Computed values

- rhombohedral Li6UO6 in R-3m: r²SCAN ε(0) 6.6
- RbMgLiTe2 in I-4m2: GGA-PBEsol ε(0) 10.1
- hexagonal CsY2TlS4 in P-6m2: SG4 ε(0) 15.4
- trigonal B4P3As in P3m1: GGA-PBEsol ε(0) 9.5
- tetragonal LiAgGa2Se4 in I-4: GGA-PBEsol (remark: doubtful) ε(0) 10.2
- monoclinic ordered Sn1.5SiGe0.5N4 in Cm: r²SCAN ε(0) 21.2
- rhombohedral InAlO3 in R3c, ε_biax = -1% in the (0001) plane: r²SCAN ε(0) 12.3
- MgBeGe2P4 in I-4: GGA-PBEsol (remark: doubtful) ε(0) 12.5
- tetragonal Mg2GeO4 in I-42d, in the unit cell of Mg2SiO4: GGA-PBEsol ε(0) 10.0
- δ-VPO5, +2% uniaxial deformation along [001], cell otherwise fixed: GGA-PBEsol ε(0) 12.0
- SrSnHf2O6 in R3: GGA-PBEsol ε(0) 16.8
- Cs2AgInCl6 double perovskite in Fm-3m: GGA-PBEsol (remark: doubtful) ε(0) 9.9
- beta-SiC, ε_biax = +2% in the (111) plane: AM05 ε(0) 10.6 [experiment: unstrained SiC (3C, F-43m): static permittivity = 9.7 (300 K)]
- monoclinic RbHSe in P21/m: GGA-PBEsol ε(0) 6.3
- rhombohedral Na2ZrTeO6 in R-3: GGA-PBEsol ε(0) 26.2
- trigonal Na2BeSnP2 in P3m1: N12 ε(0) 13.9